Task: estimate the detailed balance with unit sticking on r²SCAN+rVV10//rev-vdW-DF2 result for tmeda adsorbed on Co/Si-terminated CoSi(100) (tmeda: tetramethylethylenediamine) (remark: the same calculation in rev-vdW-DF2 missed its lab check on binding energies; the slab's lower magnetic state isn't used).
Answer: log10 of the desorption rate constant in s⁻¹ (200 °C) -3.5, log10 of the desorption rate constant in s⁻¹ (300 °C) 0.5 and log10 of the desorption rate constant in s⁻¹ (400 °C) 3.3

Task: estimate the r²SCAN on r²SCAN+rVV10 geometries result for a surface Al atom (bonded to 6 Ru and 2 Al, and to Hf of the adsorbate; 0.3 Å below the adsorbate-free surface's top heavy atom) beside intact adsorbed HfCl4 on clean RuAl(110) surface (at a coverage of 1.00/nm²) (remark: at best metastable, as a reacted form is lower).
Answer: Bader charge of Al (ground state) 1.62 e and Bader charge of Al (with the core hole, counting its charge) 0.08 e

Task: estimate the DFT-r2SCAN result for an O atom (bonded to 3 In; to 4 In without the defect; 2.74 Å from the defect) at an O vacancy holding two H (charge 0; as two H on metals; the missing O was bonded to 4 In; nearest metals In at 2.1 Å, In at 2.1 Å, In at 2.3 Å, In at 2.5 Å and In at 3.5 Å) in amorphous In-Zn mixed oxide with a molar In-to-Zn ratio of 1:1 (remark: not checked against measurements; a learned potential made the glass; includes a lasting rearrangement of the glass; with the core hole its sign may differ).
Answer: initial-state O 1s binding-energy shift (relative to its element's mean in the defect-free film) -0.18 eV and initial-state O 1s binding-energy shift (relative to the same atom without the defect) 0.07 eV

Q: What does r²SCAN+rVV10 give for the reaction Ru(EtCp)2 → C14H17Ru* + H* (by C-H scission; Ru(EtCp)2 = bis(ethylcyclopentadienyl)ruthenium) on bare W(110) surface (A = 1.13 nm² per cell) (remark: crowded by its periodic images)?
A: The C-H distance at the transition state (a bond that the reaction breaks) is 1.49 Å, the lower bound on the transition state's imaginary frequency is 929 cm-1 and the zero-point correction to the transition-state energy (relative to the separated reactants) is -0.40 eV.

Task: estimate the ωB97M-V//r²SCAN+rVV10 result for the reaction O-H* + Ru(tmm)(CO)3 → O-Ru(CO)3(tmm·H)* (Ru(tmm)(CO)3 = tricarbonyl(trimethylenemethane)ruthenium) at a full inhibitor layer of butanethiol (bound by BuSH + OH* → C4H9S* + H2O; 3.0 per nm²), less one molecule per cell, on hydroxylated monoclinic ZrO2(-111), with 4.5 bridging OH per nm² (1.33 nm² cell) (remark: not checked against measurements; other bonds change too).
Answer: reaction energy (from the separated reactants to the adsorbed products) -0.32 eV

Q: What does r²SCAN molecular dynamics give for a PKA on the Ge sublattice of SiGe in No. 216 (single 18.8 eV recoil along [0.17 -1 0.01] in a 144-atom cell at 0 K, 4-fold Si coordination, launched 48° from the vector to a bonded neighbour, initial line of flight passing 1.6 Å from the Si atom 4.3 Å ahead)?
A: The number of vacant Ge sites left is 0.00, the number of vacant Si sites left is 1, the number of atoms left out of place (interstitial, shifted or on another element's site) is 2, the number of atoms that took a like atom's site is 1 and the final distance of the struck atom from its site is 5.4 Å.

Task: estimate the rev-vdW-DF2 result for the surface reaction H2* + Br* → HBr* + H* on the Al-terminated Al3Ti(110) surface (remark: this method missed its lab check; DFT didn't follow the whole path).
Answer: activation barrier from the separately adsorbed reactants 1.32 eV

Q: What does DFT (LDA) give for tetragonal (P42/nmc) ZrO2 with Ge on 12.5% of the cation sites, the dopants occupying adjacent cation planes in turn, normal to the c axis of the polar phase (Zr28Ge4O64 periodic cell, no epitaxial constraint, relaxed lattice) (remark: not checked against measurements)?
A: The shortest edge of the pseudocubic cell is 4.979 Å, the middle edge of the pseudocubic cell is 5.037 Å and the longest edge of the pseudocubic cell is 5.100 Å.

Q: What does binary-encounter-Bethe (BEB) theory on Hartree-Fock orbitals with an ωB97M-V threshold give for gaseous LiH (name: lithium hydride) (remark: not checked against measurements)?
A: The total electron-impact ionization cross section at 70 eV is 3.06 Å², the total electron-impact ionization cross section at 100 eV is 2.65 Å², the total electron-impact ionization cross section at 200 eV is 1.80 Å², the total electron-impact ionization cross section at 500 eV is 0.955 Å² and the total electron-impact ionization cross section at 1000 eV is 0.557 Å².

Task: estimate the rev-vdW-DF2 result for the band of the rock of CH3 bonded to Si (the highest in wavenumber of 3 such; 2 modes per cell) at the reacting site after the step N-H* + SiMe3Cl → N-SiMe2Cl* + CH4 on β-phase Si3N4 (0001) surface with areal densities of 6.0 NH2/nm² and 6.0 NH/nm² (in-plane cell area of 1.5 nm²) (remark: such values missed their lab check in r2SCAN+rVV10; the product may have lower forms).
Answer: harmonic wavenumber (intensity-weighted mean) 825 cm-1

Task: estimate the HSE06//r²SCAN+rVV10 result for the reaction O(surface) + F2(g) → 2 F(surface) + 1/2 O2(g) on fluorinated α-Al2O3(0001) surface bearing 15.3 bridging F/nm², after 2.2 O/nm² were each substituted by 2 F (surface area of 1.37 nm² per cell) (remark: not checked against measurements; a rebuilt layer, which a real surface needn't reach).
Answer: mean reaction energy (from zero up to this coverage) -3.72 eV

Task: estimate the r²SCAN on r²SCAN+rVV10 geometries result for a surface Mo atom (bonded to H and 10 Mo, and to C and Si of the adsorbate; 0.1 Å above the adsorbate-free surface's top heavy atom; one of 2 alike) beside the adsorbed product of the step SiMe3(NMe2) → SiMe3* + NMe2* on pristine Mo(110) (at a coverage of 0.89/nm²) (remark: the product may have lower forms).
Answer: Bader charge of Mo (ground state) 0.11 e and Bader charge of Mo (with the core hole, counting its charge) -0.33 e